First-principles data

When gaseous Sb(OMe)2 (name: dimethoxoantimony) is calculated with binary-encounter-Bethe (BEB) theory on G0W0 levels//ωB97X-D3(BJ) (remark: not checked against measurements), the Maxwellian electron-impact ionization rate coefficient at T<sub>e</sub> = 2 eV is 5.7e-16 m³/s, the Maxwellian electron-impact ionization rate coefficient at T<sub>e</sub> = 3 eV is 3.7e-15 m³/s, the Maxwellian electron-impact ionization rate coefficient at T<sub>e</sub> = 5 eV is 2.1e-14 m³/s and the Maxwellian electron-impact ionization rate coefficient at T<sub>e</sub> = 10 eV is 1e-13 m³/s.
We ran ωB97X-D3(BJ) on gaseous PtHMe(cod) (name: (1,5-cyclooctadiene)hydrido(methyl)platinum) and found that its vibrational zero-point energy is 6.253 eV.
When the gas-phase dissociation Te(NEt2)(OH)⁻ → Te(NEt2) + OH⁻ is calculated with ωB97M-V//ωB97X-D3(BJ) (remark: not checked against measurements), the 0 K dissociation energy is 1.62 eV.
When Hf<sub>0.5</sub>Zr<sub>0.5</sub>O<sub>2</sub> (Pca2₁) doped with Ce at 12.5% of the cation sublattice (coherent with the (001) plane of the polar phase at 0% biaxial strain, in its own most stable orientation, one SQS supercell (Hf<sub>14</sub>Zr<sub>14</sub>Ce<sub>4</sub>O<sub>64</sub>)) is calculated with DFT (r2SCAN) (remark: not checked against measurements), the minimum pseudocubic lattice parameter is 5.105 Å, the intermediate-length cell edge in the pseudocubic setting is 5.138 Å and the max(a<sub>pc</sub>, b<sub>pc</sub>, c<sub>pc</sub>) is 5.305 Å.
When La<sub>Hf</sub>–Nb<sub>Hf</sub> in monoclinic HfO<sub>2</sub> in #14 (charge state 0) is calculated with DFT (r2SCAN), the Bader charge of one O atom 0.7 Å from the defect center is -1.19 e, the Bader charge of one O atom 2.4 Å from the defect center is -1.31 e, the ⟨q<sub>Bader</sub>⟩ over 2 O atoms at 2.5 Å from the defect centre is -1.29 e, the Bader charge of one Hf atom 2.8 Å from the defect center is 2.65 e, the Bader charge of one O atom 2.8 Å from the defect center is -1.34 e and the Bader charge of one O atom 2.9 Å from the defect center is -1.23 e.
When oxidation of the Si-H bond of Si(SiH<sub>3</sub>)<sub>2</sub>(OH)-H by H<sub>2</sub>O<sub>2</sub> in HF-containing aqueous solution, Si(SiH<sub>3</sub>)<sub>2</sub>(OH)-H modelling Si (stepwise oxidation by 1 molar preassociated etchant with 3 added explicit waters) is calculated with DLPNO-CCSD(T)/CBS//B3LYP-D4 plus ωB97M-V/SMD solvation (remark: this method missed its lab check; in ωB97M-V/SMD it lies below a neighboring minimum, so is no barrier from that side), the ΔG‡(TS1) vs. separated reactants (Si–O formation + H transfer, 25 °C) is 77.1 kJ mol⁻¹.
When a surface O atom (bonded to Si, and to Zr of the adsorbate; accepting an H bond from N; level with the adsorbate-free surface's top heavy atom) beside intact adsorbed ZrCl4 on β-Si3N4(0001) with 6.0 OH and 6.0 NH per nm² (coverage 0.67 per nm²) is calculated with r²SCAN on r²SCAN+rVV10 geometries (remark: the surface is metastable, as it has a lower form; a bond of the surface opens), the Bader atomic charge q(O) in the electronic ground state is -1.47 e and the net Bader charge of the core-ionized oxygen atom, core-hole charge included is -0.87 e.
We ran ωB97M-V/SMD//B3LYP-D4 on the first transition state in the aqueous oxidation of the Ge-Ge bond of Ge(GeH3)(OH)F-GeH3 (a cluster model of germanium) by H2O2 (3 further explicit waters, etchant at 1 mol/L, multistep oxidation; at this point: Ge-O forms and 2 H transfers) and found that its Ge-Ge WBO (bond to leaving group) is 0.91, its IAO-derived charge of the germanium center is 0.96 e, its leaving-germanium IAO charge is 0.24 e and its Wiberg bond order (WBO) of the forming germanium–oxygen bond is 0.41.
When B<sub>C</sub>–Sc<sub>Si</sub> in 4H-SiC (4H polytype, charge -1, spin 1/2, on the hexagonal site of C and the quasi-cubic site of Si, about Cs symmetry, nucleus: Si with 4 C at 1.86 to 1.89 Å, 4.52 Å from the atom with the most spin, mean of 2 alike) is calculated with hybrid DFT (HSE06) (remark: the isotropic part lacks core polarization), the smallest-magnitude principal value of the ²⁹Si hyperfine tensor is -13.4 MHz, the ²⁹Si A-tensor principal component of second-largest magnitude is -13.6 MHz and the ²⁹Si HF tensor principal value A<sub>ii</sub> (largest in magnitude) is -20.3 MHz.
We ran optB88-vdW//rev-vdW-DF2 on the reaction CF3C(O)O* → CF2C(O)O* + F* on Rh(100) (remark: the same calculation in rev-vdW-DF2 missed its lab check) and found that its forward barrier E<sub>a</sub>,fwd, referenced to the adsorbed reactant is 1.12 eV.
We ran PBEsol on HSE06 geometries on Sc<sub>Hf</sub>–Si<sub>Hf</sub> in ZrHfO<sub>4</sub> in #7 (polar orthorhombic phase, Hf and Zr in alternate (001) planes, charge 0, spin 1/2, about C1 symmetry, nucleus: Zr with 7 O at 2.01 to 2.50 Å, 2.5 Å from the atom with the most spin) (remark: a lower, rearranged state exists) and found that its C<sub>Q</sub>(⁹¹Zr) is -59.9 MHz and its ∫(ρ↑ − ρ↓) dV over the atom's Voronoi cell is -0.003 electrons.
When SiH<sub>2</sub>I adsorbed on the Si-terminated HfSi(210) surface (b < c < a) is calculated with r²SCAN+rVV10//rev-vdW-DF2 (remark: the same calculation in rev-vdW-DF2 missed its lab check; some starts fell apart, so it may be short-lived), the E<sub>form</sub> (ref. SiH<sub>4</sub>(g), HI(g), H<sub>2</sub>(g)) is -2.36 eV.
When gaseous Ga(NHtBu)2 (name: bis(tert-butylamido)gallium) is calculated with ωB97M-V//ωB97X-D3(BJ) (remark: not checked against measurements), the first adiabatic ionization energy is 5.78 eV.
When the etch step (*O)2SiF2 + ClF3(g) → (*O)SiF3 + *OClF2 (ClF3 breaking the Si-O back bond) on F-covered α-quartz SiO<sub>2</sub>(0001) at 9.7 F nm⁻² (lateral cell area of 1.44 nm²) is calculated with HSE06-D3(BJ)//r²SCAN+rVV10 (remark: not checked against measurements), the reaction energy from the separated reactants to the product, at the best site found is 0.51 eV.
When MoO<sub>2</sub>Cl<sub>2</sub> on the bare TaC(100) surface (non-dissociative adsorption, θ = 0.78 nm⁻²) is calculated with vdW-DF2, the shortest O-Ta bond length between adsorbate and surface is 2.01 Å.
When ScN in #225 (under uniaxial tension along [111], all other stress components relaxed) is calculated with DFT (r2SCAN) (remark: past the first instability in r2SCAN), the transverse strain perpendicular to the loading direction and to [1-10] at 10% tensile strain is -1.1 %, the transverse strain perpendicular to the loading direction and to [1-10] at 12.5% tensile strain is -1.2 %, the transverse strain perpendicular to the loading direction and to [1-10] at 15% tensile strain is -1.3 %, the transverse strain perpendicular to the loading direction and to [1-10] at 17.5% tensile strain is -1.3 %, the transverse strain perpendicular to the loading direction and to [1-10] at 20% tensile strain is -1.3 % and the transverse strain perpendicular to the loading direction and to [1-10] at 22.5% tensile strain is -1.2 %.
When randomly placed Co atoms on Cu sites in Cu in Fm-3m (12.0 per 100 lattice sites, begun with parallel moments) is calculated with LDA on PBEsol geometries (remark: from only two cells), the mean absolute local magnetic moment is 0.14 Bohr magnetons and the largest absolute magnetic moment on any atom is 1.40 Bohr magnetons.
We ran DD-PBE0 + transition-state theory with r²SCAN prefactors on amorphous indium hafnium oxide (In:Hf = 5:1 in atomic ratio) with interstitial hydrogen (per-site values, averaged) (remark: a learned potential made the glass; not checked against measurements; in r2SCAN it would probably ionise first at some sites) and found that its log10(k/s⁻¹) of the lowest-barrier metal-to-metal H hop at 100 °C, q = -1 is 1.5, its log10(k/s⁻¹) of the lowest-barrier metal-to-metal H hop at 250 °C, q = -1 is 4.9 and its log10(k/s⁻¹) of the lowest-barrier metal-to-metal H hop at 400 °C, q = -1 is 6.8.
When monoclinic (P21/c) HfO2 with Y on 12.5% of the cation sites and compensating vacancies on 3.12% of the O sites, with the dopants filling adjacent cation planes in turn, normal to the polar phase's b axis (stress-free, Hf28Y4O62 cell) is calculated with DFT (r2SCAN) (remark: not checked against measurements), the direction-averaged optical permittivity is 4.43.
When Ti_Ge at the perfect screw dislocation in Ge in #227 (Burgers vector 1/2⟨110⟩, line along ⟨110⟩, core structure: glide set, reconstructed with a double period, one defect per 16.1 Å of line) is calculated with DFT (r2SCAN), the d<sub>NN</sub>(Ti), bulk, q = 0 is 2.52 Å, the Löwdin charge of Ti in the bulk, charge state 0 is 0.95 e and the relaxation volume in the bulk, charge state 0 is 7.1 Å3.
We ran r²SCAN+rVV10 on the reaction Si-O + HBr → Si-Br + H-O of one molecule with one Si-O bond in amorphous La<sub>2</sub>Si<sub>2</sub>O<sub>7</sub> network (at a 1.63 Å scissile bond chosen as representative, where the attacked silicon has 4 O ligands and the leaving oxygen binds 1 Si and 2 La at 103° and 134° to the bond) (remark: this method missed its lab check on reaction energies; a learned potential made the glass; other bonds change too; the search is unsure in glasses with a metal; the molecule splits at another bond first) and found that its ΔG<sub>rxn</sub> (25 °C, each gas at 1 bar) is 1.44 eV, its ΔG<sub>rxn</sub> (400 °C, each gas at 1 bar) is 2.01 eV and its ΔG<sub>rxn</sub> (900 °C, each gas at 1 bar) is 2.72 eV.
We ran DFT (r2SCAN) on O vacancy close to the Ge(001)/GeO<sub>2</sub> interface (0.6 Å into the amorphous GeO2 from interface 1, total charge 0, reaction: among the atoms of Ge-Ge + HCl, a step that breaks Ge-Ge and O-H and forms Ge-Cl, Ge-O, Ge-H and Ge-O) (remark: one path at one site in one model; may include a change elsewhere in the stack; not checked against measurements) and found that its energy of the reaction-path starting point relative to the neutral site and HCl at infinite separation is 0.74 eV and its relative energy of the final state (zero: separated neutral site and HCl gas molecule) is -0.97 eV.
We ran DD-PBE0 on HSE06 geometries on Bi<sub>Sn</sub> in rutile SnO<sub>2</sub> in #136 (charge 0, spin 1/2, about D2h symmetry, nucleus: Sn with 6 O at 2.05 to 2.08 Å, 3.25 Å from the atom with the most spin, mean of 2 alike) and found that its ∫(ρ↑ − ρ↓) dV over the atom's Voronoi cell is 0.002 electrons.
We ran ωB97M-V//ωB97X-D3(BJ) on the gas-phase protolysis TaH3Cp2 + CH3OH → TaH3(CH3O)Cp + CpH (remark: this method missed its lab check on activation energies) and found that its ΔH‡ (298 K, singlet path, vs. separated reactants) is 138.8 kJ mol⁻¹.